Q: What does DFT (r2SCAN) give for Cu1 S5 Sr2 Zr1 (No. 36)?
A: The PDOS(E_F) of strontium 4d orbitals per eV per atom of Sr is 0.037, the PDOS(E_F) of copper 3d orbitals per eV per atom of Cu is 0.85, the PDOS(E_F) of zirconium 4d orbitals per eV per atom of Zr is 0.11 and the PDOS(E_F) of sulfur 3p orbitals per eV per atom of S is 0.41.

Task: estimate the DFT (r2SCAN) result for Al3 Ca1 Pd4 (No. 166).
Answer: PDOS(E_F) of calcium 3d orbitals per eV per atom of Ca 0.41, PDOS(E_F) of palladium 4d orbitals per eV per atom of Pd 0.19 and PDOS(E_F) of aluminum 3p orbitals per eV per atom of Al 0.36

Q: What does DFT (r2SCAN) give for Ge2 Rh6 Si1 (No. 189)?
A: The PDOS(E_F) of rhodium 4d orbitals per eV per atom of Rh is 1.08, the PDOS(E_F) of germanium 4s orbitals per eV per atom of Ge is 0.025, the PDOS(E_F) of germanium 4p orbitals per eV per atom of Ge is 0.18 and the PDOS(E_F) of silicon 3p orbitals per eV per atom of Si is 0.16.

Task: estimate the DFT (r2SCAN) result for Ag1 Au7 Cu4 (No. 2).
Answer: PDOS(E_F) of copper 3d orbitals per eV per atom of Cu 0.099, PDOS(E_F) of silver 4d orbitals per eV per atom of Ag 0.049 and PDOS(E_F) of gold 5d orbitals per eV per atom of Au 0.074